DFT results

At the PBE0-D3(BJ)//ωB97X-D3(BJ) level, the reaction of WOF4 with HBr to form WOBrF3 and HF in the gas phase (remark: the same calculation in ωB97M-V missed its lab check on transition metals' reaction enthalpies) shows a reaction enthalpy at 298 K of 21.6 kJ/mol.

At the HSE06 hybrid DFT level, interstitial O near the interface of SiO2 on 4H-SiC(11-20) (1.7 Å into the 4H-SiC from interface 2, bonded to 3 Si at charge +2, bonded to 1 C + 1 Si at charge -2) (remark: one site in one model; the defect moves or rebonds away from this site; this method missed its lab check) shows an isotropic C-13 hyperfine coupling of the atom with the most spin (charge state +1) of 86.1 MHz.

At the r2SCAN+rVV10 level, the band of the antisymmetric Si-O stretch of O bonded to two Si (one mode per cell) at the reacting site after the step SiMe3(NMe2) → SiMe3* + NMe2* on bare α-quartz SiO2(0001), closed by siloxane bridges (1.4 nm² cell) (remark: the product may have lower forms) shows a mean length of the stretching bonds of 1.607 Å and a Cartesian force constant between the bond's two atoms (along the bond) of 28.8 eV/Å².

At the HSE06 ΔSCF on r2SCAN geometries level, C on N's site next to S on N's site in wurtzite AlN [P63mc] (charge 0, atom: S with 4 Al at 2.20 to 2.23 Å, part of the defect) (remark: such values missed their lab check, which had only other elements) shows a core-level S 2p binding-energy shift (relative to S on N's site at charge +1) of -0.62 eV.

According to rev-vdW-DF2, Al(CH3O)(CH3) adsorbed on Al-terminated D023-ZrAl3(110) has a net Bader charge on the adsorbate of -0.47 e, a work function change on adsorption (one adsorbate per 1.47 nm²) of -0.27 eV and a highest harmonic wavenumber of the adsorbate of 3024 cm-1.

At the PBEsol on HSE06 geometries level, Ca on Ga's site next to Si on Ga's site in wurtzite GaN [P63mc] (charge +1, spin 1/2, about C1 symmetry, nucleus: Ga with 4 N at 1.92 to 1.98 Å, 1.98 Å from the atom with the most spin) (remark: the isotropic part lacks core polarization) shows an isotropic ⁶⁹Ga hyperfine coupling a of -53.2 MHz and an axial ⁶⁹Ga hyperfine coupling b (A∥ = a + 2b) of -1.97 MHz.

According to r2SCAN molecular dynamics, the recoil ejection of TiH from the surface of initially clean TiN(100) with 8.4 H atoms added per nm² (simulated at 0 K in a 0.71 nm² cell, one trajectory: TiH (4 Ti-N and 1 Ti-H bonds to the surface, Ti 2.78 Å below the highest atom) kicked as a whole along the outward normal with 8.8 eV) has a gain in potential energy (at 108.99 fs) of 7.33 eV, a gain in potential energy (at 138.99 fs) of 7.43 eV, a gain in potential energy (at 174.99 fs) of 7.50 eV and a gain in potential energy (at 216.99 fs) of 7.56 eV.

According to LAK on r2SCAN geometries, a Ga atom (bonded to 4 O; 2.89 Å from the defect) at an O vacancy holding one H (charge +1; as H on metal; the missing O was bonded to 1 In and 2 Ga; nearest metals Ga at 1.7 Å, In at 2.7 Å, Ga at 2.9 Å, Ga at 3.0 Å and Zn at 3.1 Å) in amorphous In-Ga-Zn-O (In:Ga:Zn = 1:2:1) (remark: such values missed their lab check; a learned potential made the glass) has a quadrupole coupling C_Q of ⁷¹Ga of 35.9 MHz.

At the r2SCAN meta-GGA level, Ti in place of Si at the coincidence heterointerface of tetragonal MoSi2(110) and Si-terminated zinc-blende (3C) SiC(111) (solute replacing the most compressed Si atom, one per 0.71 nm², 4:9 surface-cell coincidence, 0.1° rotation, strain on SiC -2% and -2.3%) (remark: not checked against measurements; an idealized interface, with no sites tried inside the SiC) shows a segregation energy from a substitutional site in bulk MoSi2 (negative if bound) of 0.04 eV.

According to PBEsol on HSE06 geometries, the Be_Ga–Zr_Ga pair in β-Ga2O3 [C2/m] (charge +1, spin 1/2, on the Ga site with 4 O at a mean 1.84 Å and the Ga site with 6 O at a mean 2.00 Å, about C1 symmetry, nucleus: Be with 4 O at 1.60 to 1.87 Å, part of the defect, 1.87 Å from the atom with the most spin) has an isotropic ⁹Be hyperfine coupling a of 2.58 MHz, an axial ⁹Be hyperfine coupling b (A∥ = a + 2b) of -0.76 MHz, a quadrupole coupling eQVzz/h of ⁹Be of 0.79 MHz and a net spin on the atom (in its Voronoi cell) of -0.007 electrons.

According to HSE06 on r2SCAN geometries, an O atom (bonded to 1 In, 1 Ga and 2 Zn at 1.88 to 2.27 Å) in amorphous In-Ga-Zn-O (In:Ga:Zn = 2:1:2) (defect-free, melt-quenched sample 5) (remark: such values missed their lab check; a learned potential made the glass; the sign means little, as η is near 1) has a quadrupole coupling C_Q of ¹⁷O of -2.67 MHz.

At the LAK on r2SCAN geometries level, a Ga atom (bonded to 4 O; 3.20 Å from the defect) at an O vacancy holding one H (charge -1; as H on metal; the missing O was bonded to 2 In and 1 Ga; nearest metals Ga at 1.5 Å, In at 1.8 Å, In at 2.3 Å, Ga at 3.0 Å and Ga at 3.3 Å) in a-In-Ga-O (cation ratio In:Ga = 1:1) (remark: such values missed their lab check; a learned potential made the glass; it may ionize in a larger cell; metals trap two of the electrons, and in HSE06 such forms are almost never as stable as charge +1) shows a quadrupole coupling C_Q of ⁷¹Ga of 23.3 MHz.

According to r2SCAN meta-GGA, a Si dangling bond (backed by two Si and one Ge, a model of the Pb1 centre) near the interface of SiO2 on Si0.75Ge0.25(001) strained to Si (1.0 Å into the Si0.75Ge0.25 from interface 1, total charge 0, reaction: Si-H + HCl → Si-Cl + H2) (remark: one path at one site in one model; not checked against measurements) has a forward barrier of 1.12 eV, a reverse barrier of 0.92 eV and a reaction energy (final less initial state) of 0.20 eV.

According to r2SCAN+rVV10, a shorted parallel-plate capacitor made of (0001)-oriented WZ Ga0.67Sc0.33N and (001)-oriented, iridium-terminated IrAl electrodes (film thickness: 8 cation planes, alloy order: zigzag minority-cation chains, electrodes: CsCl-type IrAl strained to the film, interfaces: abrupt, single domain) (remark: not checked against measurements) has an out-of-plane electric field in the film (negative if it opposes the polarization) of -1.1 MV/cm.

According to rev-vdW-DF2, the reaction SiH3Cl* → SiH2Cl* + H* on Si-terminated C54-TiSi2(111) precovered with 10.3 CH3 per nm² (1.36 nm² cell) (remark: this method missed its lab check on clean surfaces' barriers; the surface itself rearranges; the layer rearranges into a lower form than its reference; the layer has a lower arrangement that the search missed; counts from the reactant's rearranged layer; the top may be too high, as its layer is in a higher form than the reactant's; may include a further rebuilding of the surface; the barrier may be too low, as DFT didn't follow the whole path) has an activation barrier from the adsorbed reactant of 1.90 eV.

According to scalar-relativistic LDA, an isolated neutral Lu–Ta atom pair (zero of energy at infinitely separated atoms, lowest electronic state obtained) (remark: not checked against measurements) has an interaction energy (0.9 Å apart) of 425.1 eV and an interaction energy (1 Å apart) of 249.9 eV.

According to PBEsol on rescaled r2SCAN geometries, an unsupported nanowire of diameter 0.75 nm with its axis along [001], made of TiAl3 [I4/mmm] (D0₂₂ phase, 24 atoms per 1D unit cell, Al18Ti6) (remark: partly reconstructed from the ideal cut) has a density of states at the Fermi level of 0.564 states/(eV atom).

At the HSE06+D3(BJ) level, a regular Al–Sn bond near the a-Al2O3/SnO(001) interface (0.7 Å into the SnO from interface 1, total charge 0, reaction: Al-Sn + HF → Al-F + H-Sn) (remark: one path at one site in one model; may include a change elsewhere in the stack; more than one step, with one saddle converged; the end differs between HSE06 and r2SCAN; not checked against measurements) shows a reverse barrier of 1.88 eV.

According to DFT (PBEsol), Sn randomly substituted for Ru in Ru [P63/mmc] (defect-to-lattice-site ratio 3.1:100) has a shortest distance from Sn to the nearest Sn of 2.81 Å, a shortest distance from Sn to the nearest Ru of 2.62 Å and a shortest distance from Ru to the nearest Ru of 2.52 Å.

According to PBEsol ΔSCF on r2SCAN geometries, the C_O–Ta_Hf pair in monoclinic HfO2 (charge -1, on the O site with 4 Hf at 2.14 to 2.25 Å, atom: Hf with 6 O at 2.06 to 2.28 Å and 1 C at 2.17 Å, 2.2 Å from the defect) (remark: such values missed their lab check, which had only other elements; the frozen core may make Hf's shifts 10 to 20% too large) has a core-level Hf 4f binding-energy shift (relative to the perfect crystal) of -0.88 eV.

According to HSE06 on r2SCAN geometries, an O atom (bonded to 3 Ga at 1.80 to 2.00 Å) in amorphous In-Ga oxide (In:Ga = 1:2) (defect-free, quenched sample 4) (remark: such values missed their lab check; a learned potential made the glass) has a quadrupole coupling C_Q of ¹⁷O of 5.92 MHz.

At the r2SCAN meta-GGA level, Ta on W's site in amorphous Ni55W45 (mean over sites) (remark: not checked against measurements; a learned potential made the glass; only 1 site gave a value; sites were chosen for an easy hop of the host's atom) shows a binding energy to a neighbouring W vacancy (positive if they attract) of 0.12 eV and a barrier to hop into a neighbouring W vacancy of 0.65 eV.

According to HSE06 hybrid DFT, As replacing the dangling-bond Si (backed by two Si and one O) near HfO2 on Si(001) (in the silicon, 0.5 Å away from interface 1 with HfO2, top (001) face) (remark: one site in one model) has a net spin moment (charge state 0) of 0.00 μB, a length of the As atom's shortest bond, to O (charge state 0) of 1.836 Å and an intrinsic atomic orbital (IAO) charge of the As atom (charge state 0) of 0.38 e.

According to DFT (PBEsol), Hf0.5Zr0.5O2 in space group Pca2₁ (No. 29) (uniform cation-plane-crossing switching path through Pbcm (oxygen crosses), (011) film, ε_biax = +1%, one quasirandom Hf16Zr16O64 cell) (remark: not checked against measurements) has a switching barrier of 153.1 meV per formula unit and a spontaneous polarization (half the charge switched along c) of 68.2 μC/cm².